compound & symmetry & system & theory & remark & substitution energy [eV] \\
\hline
monoclinic Au$_7$AgIn$_2$Sb$_2$ & C2/m & P$_{\mathrm{Sb}}$, substitution level 1/4 & GAM & doubtful: it includes the strain energy of another functional's geometry & 1.37 \\
pyrochlore calcium pyrotantalate & - & Na$_{\mathrm{Ca}}$, substitution level 1/8 & PBEsol & - & 4.60 \\
orthorhombic Pt$_4$NiCu$_{11}$ & Fmmm & Mg$_{\mathrm{Cu}}$ (site 5 of 5), substitution level 1/22 & HSE06 & - & -1.16 \\
M-yttrium tantalate & - & Sn$_{\mathrm{Ta}}$, substitution level 1/4 & PET-OMat-S+D3(BJ) (machine-learned potential) & - & 6.33 \\
chalcopyrite silver aluminium selenide & I$\bar{4}$2d & Pd$_{\mathrm{Ag}}$, substitution level 1/10 & MACE-MPA-0+D3(BJ) (machine-learned potential) & - & 0.59 \\
trigonal MoSSe & P3m1 & Bi$_{\mathrm{Se}}$ (site 3 of 3), substitution level 1/12 & PET-OMat-S+D3(BJ) (machine-learned potential) & - & 1.62 \\
monoclinic CaLa$_2$Se$_4$ & P2/m & Bi$_{\mathrm{Ca}}$, substitution level 1/4 & PBEsol & - & 4.29 \\
Hf3Ge2 & P4/mbm & Ni substituting for Hf (4-fold site), 1 in 18 & AM05 & doubtful: it includes the strain energy of another functional's geometry & 1.54 \\
trigonal La$_3$NiIn$_5$ & P31m & Sn$_{\mathrm{In}}$ (9-fold site), substitution level 1/15 & SG4 & doubtful: it includes the strain energy of another functional's geometry & -0.62 \\
1T-niobium ditelluride & - & Zr$_{\mathrm{Nb}}$, substitution level 1/9 & LDA & doubtful: it includes the strain energy of another functional's geometry & -1.30 \\
trigonal W$_2$MoVTe$_8$ & P3m1 & Sb$_{\mathrm{Te}}$ (site 3 of 8), substitution level 1/24 & SevenNet-l3i5 (machine-learned potential) & doubtful: it includes the strain energy of another functional's geometry & 0.82 \\
tetragonal indium bismuthide (InBi) & P4/nmm & Mg$_{\mathrm{In}}$, substitution level 1/16 & PET-OMat-S (machine-learned potential) & - & -0.17 \\
monoclinic UCo$_3$ & C2/m & Rh$_{\mathrm{Co}}$ (site 1 of 3), substitution level 1/27 & PBEsol & - & 0.02 \\
monoclinic ordered Mg$_{0.5}$Zn$_{0.5}$Se & Cm & Al$_{\mathrm{Zn}}$ (site 1 of 4), substitution level 1/8 & r²SCAN+D3(BJ) & doubtful & 1.22 \\
Ru2GaB & P21/m & Si substituting for Ga, 1 in 8 & SevenNet-0 (machine-learned potential) & - & -0.51 \\
rutile germania & - & Nb$_{\mathrm{Ge}}$, substitution level 1/8 & r²SCAN & - & -2.09 \\
A15 trichromium silicide & - & Fe$_{\mathrm{Si}}$, substitution level 1/8 & GAM & doubtful: it includes the strain energy of another functional's geometry & 3.56 \\
trigonal ordered Hf$_{1.5}$Zr$_{1.5}$C$_2$N & P$\bar{3}$m1 & O$_{\mathrm{N}}$, substitution level 1/6 & HSE06 & - & -1.68 \\
hexagonal Ta$_3$ZnC$_2$ & P6$_3$/mmc & N$_{\mathrm{C}}$, substitution level 1/16 & PBEsol & - & -0.78 \\
tetragonal Mg$_{12}$AuIn$_3$ & P4/mmm & Tl$_{\mathrm{In}}$ (site 1 of 2), substitution level 1/6 & MACE-MPA-0 (machine-learned potential) & - & 0.17 \\
orthorhombic Sr$_2$ZnO$_3$ & Pnma & Br$_{\mathrm{O}}$ (site 1 of 3), substitution level 1/24 & r²SCAN & - & 4.41 \\
orthorhombic Li$_4$CuNBr$_2$ & Immm & Te$_{\mathrm{Br}}$, substitution level 1/10 & MACE-MPA-0 (machine-learned potential) & - & 1.39 \\
triclinic Hg$_3$Zn$_4$Te$_7$ & P1 & Ga$_{\mathrm{Zn}}$ (site 2 of 4), substitution level 1/8 & PBEsol & doubtful & 0.76 \\
ZrCo2BSi & I4mm & Zn substituting for Co, 1 in 10 & r²SCAN & - & 1.33 \\